We ran r²SCAN on the (11-20) facet of KGeVCl6 (P312) (film 9.8 angstroms in thickness) and found that its surface energy per unit area is 0.13 J/m².
When the (110) facet of TaNb2Mn3 (P4/mmm) (film 4.3 angstroms in thickness) is calculated with HSE06 (remark: doubtful: it includes the strain energy of another functional's geometry), the surface energy per unit area is 1.68 J/m².
We ran vdW-DF-C09 on the (010) facet of Sr2HfPbO6 (P21/c) (film 8.8 angstroms in thickness) (remark: doubtful: it includes the strain energy of another functional's geometry) and found that its surface energy per unit area is 1.43 J/m².
We ran HSE06 on the (100) facet of VNi5 (Cmmm) (film 5.2 angstroms in thickness) (remark: doubtful: it includes the strain energy of another functional's geometry) and found that its surface energy per unit area is 2.60 J/m².
We ran r²SCAN on the (100) facet of BaIr2As2 (I4/mmm) (film 8.1 angstroms in thickness) and found that its surface energy per unit area is 0.82 J/m².
When the (110) surface of AgP3O8 (C2/m) (12.3 Å film) is calculated with r²SCAN, the surface energy per unit area is 1.41 J/m².
We ran r²SCAN on the (110) facet of TiRu2Ni3Al4 (P4mm) (film 8.4 angstroms in thickness) and found that its surface energy per unit area is 2.01 J/m².
When the (101) surface of Ir4CuAl5 (P4/mmm) (8.8 Å film) is calculated with HSE06 (remark: doubtful: it includes the strain energy of another functional's geometry), the surface energy per unit area is 2.91 J/m².
When the (010) facet of Sr2ZrSnO6 (P21/c) (film 8.7 angstroms in thickness) is calculated with SevenNet-l3i5+D3(BJ) (machine-learned potential), the surface energy per unit area is 1.45 J/m².
When the (110) facet of Mg2Rh (Cmcm) (film 12.4 angstroms in thickness) is calculated with PET-OMAD-S (machine-learned potential), the surface energy per unit area is 1.35 J/m².
When the (100) surface of CaPd2Zn2 (I4/mmm) (8.2 Å film) is calculated with BEEF-vdW (remark: doubtful: it includes the strain energy of another functional's geometry), the surface energy per unit area is 0.92 J/m².
When the (010) facet of CdZn2Te3 (Imm2) (film 19.7 angstroms in thickness) is calculated with PET-OMat-S (machine-learned potential), the surface energy per unit area is 0.23 J/m².
We ran r2SCAN+rVV10 on the (10-10) facet of Zr3Co2PdAl3 (P-62m) (film 6.0 angstroms in thickness) and found that its surface energy per unit area is 2.50 J/m².
We ran PET-OMAD-S (machine-learned potential) on the (010) facet of SrScCuTe3 (P21/m) (film 4.2 angstroms in thickness) and found that its surface energy per unit area is 0.42 J/m².
We ran PET-OMAD-S (machine-learned potential) on the (001) facet of Pt7Ag4 (C2/m) (film 6.7 angstroms in thickness) and found that its surface energy per unit area is 1.68 J/m².
We ran vdW-DF-cx on the (100) facet of SrAc2S2H4 (I4/mmm) (film 6.2 angstroms in thickness) (remark: doubtful: it includes the strain energy of another functional's geometry) and found that its surface energy per unit area is 1.13 J/m².
When the (010) facet of Mg2La3In4 (C2/m) (film 9.9 angstroms in thickness) is calculated with SG4 (remark: doubtful: it includes the strain energy of another functional's geometry), the surface energy per unit area is 1.02 J/m².
We ran PBEsol on the (100) facet of AgZnPO4 (I-4) (film 12.8 angstroms in thickness) and found that its surface energy per unit area is 0.54 J/m².
When the (110) facet of Zr3Fe2Cu (P4/mmm) (film 6.6 angstroms in thickness) is calculated with LDA (remark: doubtful: it includes the strain energy of another functional's geometry), the surface energy per unit area is 2.02 J/m².
We ran WC on the (110) facet of Sr2SnO4 (Cmce) (film 10.4 angstroms in thickness) and found that its surface energy per unit area is 1.29 J/m².
We ran r²SCAN on the (100) facet of SrPd2Sb (Pnma) (film 3.9 angstroms in thickness) and found that its surface energy per unit area is 0.91 J/m².
We ran r²SCAN on the (010) facet of ordered Mg0.2Cd0.8Se (Cm) (film 8.6 angstroms in thickness) and found that its surface energy per unit area is 0.39 J/m².
We ran HISS on the (100) facet of BaFeSi3 (I4mm) (film 12.7 angstroms in thickness) (remark: doubtful: it includes the strain energy of another functional's geometry) and found that its surface energy per unit area is -0.99 J/m².
When the (11-20) facet of KZnSb (P-6m2) (film 11.2 angstroms in thickness) is calculated with r²SCAN, the surface energy per unit area is 0.47 J/m².